DFT results

crystal & case & functional & remark & result \\
\hline
reaction Ru(Me-amd)2(CO)2* + O* → Ru(Me-amd)(CO)2* + CH3NC(CH3)(O)NCH3* on Ru(0001) precovered with 7.5 O per nm² & 1.59 nm² cell, Me-amd: N,N'-dimethylacetamidinate & harmonic transition-state theory on RPBE//rev-vdW-DF2 & the barrier may be far too high, as the path may not begin at the reactant's lowest pose; the barrier may be too low, as DFT didn't follow the whole path; a lower path may have been missed; only an estimate, as no saddle converged; may be too fast, as any rise to the separated fragments isn't counted & log₁₀(k$_{1}$/s⁻¹), forward step, per site with θ = 1 for each adsorbed reactant, T = 200 °C -15.2; log₁₀(k$_{1}$/s⁻¹), forward step, per site with θ = 1 for each adsorbed reactant, T = 300 °C -9.6; log₁₀(k$_{1}$/s⁻¹), forward step, per site with θ = 1 for each adsorbed reactant, T = 400 °C -5.6 \\
cubic rocksalt (B1) AlN with calcium and tin substituting 8.33% and 8.33% of the cations, respectively & stress-free, Al$_{40}$Ca$_{4}$Sn$_{4}$N$_{48}$ SQS supercell, one configuration & HSE06 on r²SCAN+rVV10 geometries & this method missed its lab check & calculated E$_{g}$ (counting any defect levels) 4.53 eV \\
NiO (100) surface, no adsorbates & reaction Ni* + 2 HCl(g) + 2 PMe3(g) → Ni vacancy holding 2 H + NiCl2(PMe3)2(g) at a top Ni atom (originally bonded to 5 O), surface area of 1.38 nm² per cell & RPBE//r²SCAN+rVV10 & not checked against measurements; another spin state is close in energy & ΔE$_{overall}$ per atom removed -2.50 eV \\
one carbon atom introduced into the amorphous Ta$_{75}$Si$_{25}$ structure & in one cell, at the highest saddle of the easiest endless path, with nearby atoms Ta 2.02, Ta 2.05, Ta 2.11, Ta 2.30, Ta 2.33 Å away & r²SCAN & a learned potential made the glass; no mode is imaginary here, as the unstable one also moves the host & C vib. freq. (lowest of 3, fixed host) 385 cm^-1; median of the three carbon vibration frequencies in the frozen-host approximation 408 cm^-1; vibrational frequency ν$_{max}$ of C (highest of 3 modes, fixed host) 740 cm^-1 \\
fluorinated α-Al2O3(0001), with 15.3 F per nm² & ligand transfer F* + TiCl4 → Cl* + TiFCl3, which hands Cl to a top Al atom (originally bonded to 3 O and 3 F; already with 2 Cl in place of as many F), 1.37 nm² cell & ωB97M-V//r²SCAN+rVV10 & not checked against measurements; a surface atom is also pulled from its site & E(adsorbed products) − E(separated reactants) 0.98 eV \\
amorphous phase of Zr$_{2}$Al$_{2}$O$_{7}$ & reaction Zr-O + H2 → Zr-H + H-O of one molecule with one Zr-O bond, one typical site: 2.16 Å bond, attacked Zr with 6 O neighbors, leaving O with 1 Al and 2 Zr neighbors, angles to the bond 117° and 125° & r²SCAN on r²SCAN+rVV10 geometries & not checked against measurements; a learned potential made the glass; the search is unsure in glasses with a metal & pre-reaction complex (PRC) formation energy from the free gas molecule and the empty glass host 0.96 eV \\
Al(CH3CH(CH2)CH3)3 adsorbed on Al-terminated RuAl(100) precovered with 1.2 chd per nm² & 1.61 nm² cell, chd: 1,3-cyclohexadiene & optB88-vdW//rev-vdW-DF2 & the same calculation in rev-vdW-DF2 missed its lab check on clean surfaces; it binds differently on the clean surface & coverage-induced change in adsorption energy from the clean surface (positive if weaker) 0.45 eV \\
5-layer stack of H-MoTe2 in AbA CaC BcB CaC AbA stacking & sites labeled bottom to top, uppercase for anions and lowercase for cations & HSE06 on r²SCAN+rVV10 geometries & not checked against measurements & site-averaged electrostatic potential difference φ_2 − φ_1 (layers indexed bottom to top) 59.3 mV; site-averaged electrostatic potential difference φ_3 − φ_2 (layers indexed bottom to top) 51.6 mV; site-averaged electrostatic potential difference φ_4 − φ_3 (layers indexed bottom to top) -51.6 mV; site-averaged electrostatic potential difference φ_5 − φ_4 (layers indexed bottom to top) -59.3 mV \\
amorphous multicomponent oxide with In, Ga and Zn cations in a mole ratio of 5:1:6 & Zn atom (bonded to 4 O; 3.66 Å from the defect) at an O vacancy (charge 0; the missing O was bonded to 3 In and 1 Zn; nearest metals Zn at 1.6 Å, In at 2.1 Å, In at 2.3 Å, In at 2.8 Å and In at 2.9 Å) & r²SCAN & not checked against measurements; a learned potential made the glass; with the core hole its sign may differ & ΔE$_{B}$(Zn 1s, initial state) with respect to the pristine-film Zn average 0.40 eV; Zn 1s BE shift (initial state only, same atom, defective minus pristine) -0.01 eV \\
4H-SiC (11$\bar{2}$0), clean & C atom (in C2H5Zn; bonded to 2 H, C and Zn, and to Si of the surface) of reacted ZnEt2 (split into C2H5Zn (on C and Si) and C2H5 (on Si)), θ = 0.93 nm⁻² & PBEsol ΔSCF on r²SCAN+rVV10 geometries & not checked against measurements; other products may be lower & C 1s BE shift from C bonded to 2 H, C and Zn in gaseous ZnEt2 0.43 eV \\
the gas-phase protolysis Ir(CH3O)2F4 + CH3OH → Ir(CH3O)3F3 + HF & - & PBE0-D3(BJ)//ωB97X-D3(BJ) & the same calculation in ωB97M-V missed its lab check on activation energies; strong spin-orbit coupling is left out & transition-state enthalpy relative to the free reactants at 298 K for the quartet pathway 131.1 kJ mol⁻¹ \\
substitutional C on the Si site near the Al$_{2}$O$_{3}$/4H-SiC(0001) interface & in 4H-SiC, 3.4 Å from interface 1 on the Si face (0001) facing Al$_{2}$O$_{3}$, bonded to 4 C & HSE & one site in one model; one charge is only metastable; this method missed its lab check; includes rebonding & E$_{opt}$(-1 → 0) above E$_{V}$ of 4H-SiC 2.01 eV; Franck-Condon shift in the final state of the -1 → 0 charge transition 1.63 eV; ΔQ (0/-1) 4.7 amu^½ Å \\